| Compound | Space group | expt. | Theory | Remark | Formation energy [eV/atom] |
|---|---|---|---|---|---|
| Y5RuCu4 | P4/mmm | - | DFT-HSE06 | doubtful: it includes the strain energy of another functional's geometry | -0.31 |
| Sr2Au3 | Cmcm | - | DFT (LDA) | doubtful: it includes the strain energy of another functional's geometry | -0.60 |
| Zr3Ni4Ge4 | Immm | - | MACE-MPA-0 (machine-learned potential) | - | -0.72 |
| ordered Cd0.4Hg0.4Zn0.2S | Cm | - | PBEsol+D3 | doubtful: it includes the strain energy of another functional's geometry | -0.57 |
| Au2CuZn4 | R-3m | - | DFT-HSE06 | doubtful: it includes the strain energy of another functional's geometry | -0.18 |
| ScGa3Al3N7 | R3m | - | SOGGA | - | -0.93 |
| Sr2NbSbO7 | Cm | - | DFT-r2SCAN | - | -2.78 |
| Ga2GeS | I-42d | - | optB88-vdW | - | -0.40 |
| BaAgBiS3 | P21/m | - | optB88-vdW | doubtful: it includes the strain energy of another functional's geometry | -1.06 |
| Na3Bi | P-3c1 | Na3Bi (P63/mmc): formation enthalpy = -190.5 kJ/mol | DFT-HSE06 | doubtful: it includes the strain energy of another functional's geometry | -0.46 |
| LaZnSi | I41md | - | AM05 | doubtful: it includes the strain energy of another functional's geometry | -0.59 |
| BaO3 | Aea2 | - | r2SCAN+D3(BJ) | - | -1.56 |